First-principles data

According to r2SCAN, H interstitial migration in nickel monosilicide (NiSi) (Pnma) (remark: not checked against measurements) has an Em (3D diffusion, without ZPE) of 0.49 eV and a ZPE-corrected migration barrier for 3D diffusion of 0.48 eV. At the PBEsol on rescaled RPBE geometries level, F interstitial migration in nickel (Ni) (Fm-3m) (ferromagnetic phase) (remark: not checked against measurements) shows an Em (3D diffusion, without ZPE) of 0.47 eV and a migration energy Em for three-dimensional diffusion including RPBE ZPE of 0.44 eV.